Computed values

Crystal, System, Method, Remark, Result
the aqueous cleavage of the Si-O bond of Si(OSiH3)3-OH (a cluster model of SiO2) by acetic acid, "3 further explicit waters, etchant at 1 mol/L, associative path", ωB97M-V/C-PCM//B3LYP-D4, this method missed its lab check, maximum Gibbs energy rise from the reactants or any minimum to a later transition state at 25 °C 66.1 kJ mol⁻¹; log10 of the Eyring rate constant per bond (s⁻¹) at 25 °C and 1 M etchant 1.2
silicon–carbon bond cleavage by the F⁻ ion in water for SiC or SiCO modeled as the cluster SiF3-CH2SiH3, "microsolvated by 3 extra waters, 1 mol/L etchant, associative route, not the most favorable path found", PBE0-D3(BJ)/SMD//B3LYP-D4, "this method missed its lab check; rough, as a constrained structure stands in for a saddle", maximum Gibbs energy rise from the reactants or any minimum to a later transition state at 25 °C 121.0 kJ mol⁻¹
Ti–N hydrolysis step in wet etching of surface-oxidized titanium nitride by pure water (Ti(OH)3-NHTi(OH)3 cluster), "3 extra explicit H2O, pure water, hydrolysis reaction", ωB97M-V/C-PCM//B3LYP-D4, "this method missed its lab check; the metal has fewer neighbors than in many solids, so may react far more easily than its film; the metal may hold too few waters; ωB97M-V's barriers on metals are below measured ones; forms with a further bridge, which can be much lower, were left out", "maximum Gibbs energy rise from the reactants or any minimum to a later transition state at 25 °C 14.7 kJ mol⁻¹; log10 k (Eyring, per bond, k in s⁻¹, 25 °C, pure water) 10.2"
Si-C cleavage by HF(aq) in Si(OH)2F-CH2SiH3 (cluster model for SiC or SiCO), "3 extra explicit H2O, [etchant] = 1 M, direct route, no adduct", DLPNO-CCSD(T)/CBS//B3LYP-D4 plus ωB97M-V/SMD solvation, this method missed its lab check, maximum Gibbs energy rise from the reactants or any minimum to a later transition state at 25 °C 162.8 kJ mol⁻¹; log10 of the Eyring rate constant per bond (s⁻¹) at 25 °C and 1 M etchant -15.7
aqueous cleavage of the Si-N bond of Si(SiH3)(NH2)2-NHSiH3 (a cluster model of silicon-rich nitride) by acid hydrolysis with H3O⁺, "microsolvated by 3 extra waters, 1 mol/L etchant, associative route, not the most favorable path found", ωB97M-V/C-PCM//B3LYP-D4, this method missed its lab check; ωB97M-V's Si-N barriers are far below those from measured etch rates, maximum Gibbs energy rise from the reactants or any minimum to a later transition state at 25 °C 90.2 kJ mol⁻¹
aqueous Si–Si hydrolysis of the silicon model cluster SiH(SiH3)F–SiH3, "extra explicit H2O: 3, medium: pure water, mechanism: associative", LC-ωPBE-D3(BJ)/SMD//B3LYP-D4, this method missed its lab check, "maximum Gibbs energy rise from the reactants or any minimum to a later transition state at 25 °C 101.3 kJ mol⁻¹; log10 k (Eyring, per bond, k in s⁻¹, 25 °C, pure water) -5.0"
aqueous cleavage of the Si-H bond of Si(NH2)3-H (a cluster model of hydrogen-rich nitride or polysilazane) by water, "extra explicit H2O: 3, medium: pure water, mechanism: associative", DLPNO-CCSD(T)/CBS//B3LYP-D4 plus ωB97M-V/SMD solvation, "this method missed its lab check; probably overstates the barrier, as another protonated group would leave first", "Gibbs energy of activation at 25 °C taken as the largest increase from the reactants or any preceding minimum on or off the reaction path 96.5 kJ mol⁻¹; log10 k (Eyring, per bond, k in s⁻¹, 25 °C, pure water) -4.1"
neutral hydrolysis of the Si–C bond of the SiC or SiCO model cluster Si(OH)3-CH2SiH3 in water, "extra explicit H2O: 4, medium: pure water, mechanism: associative", ωB97M-V/C-PCM//B3LYP-D4, this method missed its lab check, "maximum Gibbs energy rise from the reactants or any minimum to a later transition state at 25 °C 189.7 kJ mol⁻¹; log10 k (Eyring, per bond, k in s⁻¹, 25 °C, pure water) -20.4"
the aqueous cleavage of the Si-O bond of Si(CH3)2(OH)-OSiH3 (a cluster model of a low-k organosilicate) by acid hydrolysis with H3O⁺, "3 further explicit waters, etchant at 1 mol/L, associative path", ωB97M-V/C-PCM//B3LYP-D4, "this method missed its lab check; probably too high, as the hydronium must stay beside the bond", maximum Gibbs energy rise from the reactants or any minimum to a later transition state at 25 °C 99.6 kJ mol⁻¹; log10 of the Eyring rate constant per bond (s⁻¹) at 25 °C and 1 M etchant -4.7
aqueous cleavage of the B-O bond of B(OH)2-OH by H2O2 (keeping its O-O bond), "microsolvated by 3 extra waters, 1 mol/L etchant, associative route", ωB97M-V/C-PCM//B3LYP-D4, this method missed its lab check, maximum Gibbs energy rise from the reactants or any minimum to a later transition state at 25 °C 65.0 kJ mol⁻¹; log10 of the Eyring rate constant per bond (s⁻¹) at 25 °C and 1 M etchant 1.4
wet-chemical oxidation of the Ge-Ge bond in a GeH2(GeH3)-GeH3 cluster representing germanium by aqueous HO2⁻, "3 extra explicit waters, c(etchant) = 1 mol/L, oxidation in one step", PBE0-D3(BJ)/SMD//B3LYP-D4, this method missed its lab check; ωB97M-V's barriers for Ge and SiGe are far above those from measured etch rates, maximum Gibbs energy rise from the reactants or any minimum to a later transition state at 25 °C 109.8 kJ mol⁻¹; log10 of the Eyring rate constant per bond (s⁻¹) at 25 °C and 1 M etchant -6.4
aqueous-phase silicon–nitrogen bond scission by F⁻ in silicon oxynitride modeled as the Si(OSiH3)2(NH2)-NHSiH3 cluster, "microsolvated by 3 extra waters, 1 mol/L etchant, associative route", ωB97M-V/SMD//B3LYP-D4, this method missed its lab check; ωB97M-V's Si-N barriers are far below those from measured etch rates, "maximum Gibbs energy rise from the reactants or any minimum to a later transition state at 25 °C 82.2 kJ mol⁻¹; log10 of the Eyring rate constant per bond (s⁻¹) at 25 °C and 1 M etchant -1.6; common logarithm of the per-bond second-order rate constant k2 in L mol⁻¹ s⁻¹ (Eyring theory, 25 °C, infinite dilution) -1.6"
aqueous cleavage of the Ge-H bond of GeH(GeH3)2-H (a cluster model of germanium) by OH⁻ with N(CH3)4⁺, "reactants plus 3 explicit H2O, preformed etchant complex conc. 1 M, direct non-adduct route", PBE0-D3(BJ)/SMD//B3LYP-D4, "this method missed its lab check; rough, as its top isn't a saddle; ωB97M-V's barriers for Ge and SiGe are far above those from measured etch rates", maximum Gibbs energy rise from the reactants or any minimum to a later transition state at 25 °C 111.5 kJ mol⁻¹; log10 of the Eyring rate constant per bond (s⁻¹) at 25 °C and 1 M preassociated etchant -6.7
"aqueous-phase rupture of the Si–O linkage by H2O, facilitated by H3PO4, in titanium silicate modeled as the cluster Si(OH)3-OTi(OH)3", "microsolvated by 3 extra waters, 1 mol/L etchant, associative route, not the most favorable path found", PBE0-D3(BJ)/SMD//B3LYP-D4, "this method missed its lab check; the metal has fewer neighbors than in many solids, so may react far more easily than its film; the metal may hold too few waters; forms with a further bridge, which can be much lower, were left out", maximum Gibbs energy rise from the reactants or any minimum to a later transition state at 25 °C 85.0 kJ mol⁻¹
reaction of HF2⁻(aq) with the low-k SiOCH model cluster SiF3-CH3 that cleaves the Si–C bond, "microsolvated by 3 extra waters, 1 mol/L etchant, associative route", LC-ωPBE-D3(BJ)/SMD//B3LYP-D4, this method missed its lab check, maximum Gibbs energy rise from the reactants or any minimum to a later transition state at 25 °C 117.5 kJ mol⁻¹; log10 of the Eyring rate constant per bond (s⁻¹) at 25 °C and 1 M etchant -7.8
acid hydrolysis of the Si–O bond in the SiO2 cluster model Si(OH)3-OSiH3 by aqueous H3O⁺, "microsolvated by 3 extra waters, 1 mol/L etchant, associative route", ωB97M-V/SMD//B3LYP-D4, "this method missed its lab check; probably too high, as the hydronium must stay beside the bond", "maximum Gibbs energy rise from the reactants or any minimum to a later transition state at 25 °C 85.4 kJ mol⁻¹; log10 of the Eyring rate constant per bond (s⁻¹) at 25 °C and 1 M etchant -2.2; common logarithm of the per-bond second-order rate constant k2 in L mol⁻¹ s⁻¹ (Eyring theory, 25 °C, infinite dilution) -2.2"
reaction of aqueous OH⁻ with SiH(SiH3)2-Cl (a cluster model of Si after halogen etching) that breaks the Si-Cl bond, "3 extra explicit H2O, [etchant] = 1 M, direct route, no adduct", ωB97M-V/SMD//B3LYP-D4, "this method missed its lab check; rough, as its top isn't a saddle", maximum Gibbs energy rise from the reactants or any minimum to a later transition state at 25 °C 36.2 kJ mol⁻¹; log10 of the Eyring rate constant per bond (s⁻¹) at 25 °C and 1 M etchant 6.5
the aqueous cleavage of the Si-N bond of Si(NH2)3-NHSi(CH3)3 (a cluster model of SiCN) by water (helped by H3PO4), "3 further explicit waters, etchant at 1 mol/L, a second alternative to the lowest path found, associative path", r²SCAN-D4/SMD//B3LYP-D4, this method missed its lab check; ωB97M-V's Si-N barriers are far below those from measured etch rates, maximum Gibbs energy rise from the reactants or any minimum to a later transition state at 25 °C 91.7 kJ mol⁻¹
Si–N bond cleavage in Si(OH)3-NHBH2 (a cluster model of SiBN) by F⁻ in aqueous solution, "microsolvated by 3 extra waters, 1 mol/L etchant, associative route", DLPNO-CCSD(T)/CBS//B3LYP-D4 plus ωB97M-V/SMD solvation, this method missed its lab check; ωB97M-V's Si-N barriers are far below those from measured etch rates, maximum Gibbs energy rise from the reactants or any minimum to a later transition state at 25 °C 94.7 kJ mol⁻¹; log10 of the Eyring rate constant per bond (s⁻¹) at 25 °C and 1 M etchant -3.8
"Zn–O bond scission in Zn(OH)(H2O)2–OZn(OH)(H2O)2 by the HF2⁻ ion in water (cluster model of In-, Ga-, Zn- or Sn-based oxides like IGZO or ITO)", "microsolvated by 3 additional H2O, etchant at 1 M, associative route (new group binds the metal first), not the lowest identified", LC-ωPBE-D3(BJ)/SMD//B3LYP-D4, "this method missed its lab check; the metal has fewer neighbors than in many solids, so may react far more easily than its film; the metal may hold too few waters; ωB97M-V's barriers on metals are below measured ones; forms with a further bridge, which can be much lower, were left out", maximum Gibbs energy rise from the reactants or any minimum to a later transition state at 25 °C 50.1 kJ mol⁻¹
B-O bond breaking by aqueous HCl etchant in a B(OH)2-OSi(OH)3 cluster model of BSG (borosilicate glass), "alternative to the most favorable pathway found, direct with no intermediate adduct, 3 additional explicit H₂O, 1 M preformed etchant complex", LC-ωPBE-D3(BJ)/SMD//B3LYP-D4, this method missed its lab check, maximum Gibbs energy rise from the reactants or any minimum to a later transition state at 25 °C 95.1 kJ mol⁻¹
the aqueous cleavage of the P-O bond of PO(OH)2-OPO(OH)2 (a cluster model of phosphosilicate glass) by HF with H3O⁺, "3 further explicit waters, etchant at 1 mol/L, its parts already together, associative path", ωB97M-V/SMD//B3LYP-D4, this method missed its lab check, maximum Gibbs energy rise from the reactants or any minimum to a later transition state at 25 °C 77.3 kJ mol⁻¹; log10 of the Eyring rate constant per bond (s⁻¹) at 25 °C and 1 M preassociated etchant -0.7
the aqueous cleavage of the Ge-Ge bond of GeH2(GeH3)-GeH3 (a cluster model of germanium) by NH2O⁻, "3 further explicit waters, etchant at 1 mol/L, direct path with no adduct", r²SCAN-D4/SMD//B3LYP-D4, this method missed its lab check; ωB97M-V's barriers for Ge and SiGe are far above those from measured etch rates, maximum Gibbs energy rise from the reactants or any minimum to a later transition state at 25 °C 111.1 kJ mol⁻¹; log10 of the Eyring rate constant per bond (s⁻¹) at 25 °C and 1 M etchant -6.7
"aqueous cleavage of the Sn-O bond of Sn(OH)3-OGa(OH)2(H2O) (a cluster model of an oxide of In, Ga, Zn or Sn, such as IGZO or ITO) by HCl", "3 more waters included explicitly, 1 mol dm⁻³ etchant with its components already associated, metal first takes up the new ligand", ωB97M-V/C-PCM//B3LYP-D4, "this method missed its lab check; the metal has fewer neighbors than in many solids, so may react far more easily than its film; the metal may hold too few waters; ωB97M-V's barriers on metals are below measured ones; forms with a further bridge, which can be much lower, were left out", maximum Gibbs energy rise from the reactants or any minimum to a later transition state at 25 °C 58.9 kJ mol⁻¹; log10 of the Eyring rate constant per bond (s⁻¹) at 25 °C and 1 M preassociated etchant 2.5